When Ni6SiAs (P4/mmm) is calculated with r2SCAN+rVV10, the theoretical band gap is 0.0 eV.
When Sr₅CaAg₄Zn₂ intermetallic (No. 12) is calculated with AM05, the theoretical band gap is 0.0 eV.
We ran hybrid DFT (HSE06) on BaLaPd2P2 (P-3m1) (at 3 GPa) and found that its theoretical band gap is 0.0 eV.
When SnGeSi₆ (No. 25) (shear strain of +4.5% between the [010] and [001] directions) is calculated with hybrid DFT (HSE06), the theoretical band gap is 0.7 eV.
We ran hybrid DFT (HSE06) on Ti₂CoPb intermetallic (No. 216) (remark: doubtful) and found that its theoretical band gap is 0.3 eV.
We ran hybrid DFT (HSE06) on LiHgSeI (No. 160) and found that its theoretical band gap is 0.9 eV.
We ran rVV10 on vanadium gold tin carbide (V₄AuSnC₂) (No. 187) and found that its theoretical band gap is 0.0 eV.
We ran PBEsol+DMFT on Hf2MoSiC4 (P3m1) (+1.5% uniaxial strain along [1-100]) and found that its theoretical band gap is 0.0 eV.
When Pt₅Cd intermetallic (No. 123) is calculated with hybrid DFT (HSE06), the theoretical band gap is 0.0 eV.
When epsilon-Co₃N ((112̄0) plane strained biaxially by -1.5%) is calculated with PBEsol+DMFT, the theoretical band gap is 0.0 eV.
When inverse Heusler Mn₂RuSn is calculated with SCAN, the theoretical band gap is 0.0 eV.
We ran hybrid DFT (HSE06) on Mg₃Ir₂RhSn₃ intermetallic (No. 189) (lattice parameters set to Mg₃Ir₂RhGa₃ values) and found that its theoretical band gap is 0.0 eV.
When InAsS4 (I-4) is calculated with DFT (LDA), the theoretical band gap is 1.8 eV.
When barium nickel oxide (BaNiO₃) (No. 186) ((0001) plane strained biaxially by +1%) is calculated with hybrid DFT (HSE06), the theoretical band gap is 3.2 eV.
When barium magnesium telluride (Ba₄MgTe₅) (No. 166) is calculated with r2SCAN+D3(BJ), the theoretical band gap is 1.8 eV.
We ran DFT (r2SCAN) on Zn₂GeSiN₄ (No. 82) ((001) plane strained biaxially by -2%) and found that its theoretical band gap is 3.2 eV.